Within r2SCAN shifted to the HSE06 gap + spin-orbit coupling, AlGaHgTe$_4$ (space group I-4, #82) is found to have an index of refraction at 589 nm for light polarized perpendicular to the c-axis of 3.64 and a n$_c$(589 nm) of 3.59.

Within r2SCAN shifted to the HSE06 gap, InRh$_2$Ta$_2$Sb (space group I-42d, #122) is found to have an index of refraction at 589 nm for light polarized perpendicular to the c-axis of 5.56 and a n$_c$(589 nm) of 5.65.

CaTlLiO$_3$ (space group P2$_1$/m, #11) was studied in r2SCAN shifted to the HSE06 gap, where its index of refraction at 589 nm for light polarized 28° from the c-axis equals 2.14, its index of refraction for b-polarized light (589 nm) equals 2.15 and its n (λ = 589 nm, E at 40° to a) equals 2.30.

Within r2SCAN+rVV10 shifted to the HSE06 gap, Sn$_3$CaCl$_8$ (space group R-3m, #166) is found to have an index of refraction at 589 nm for light polarized perpendicular to the c-axis of 2.16 and a n$_c$(589 nm) of 2.03.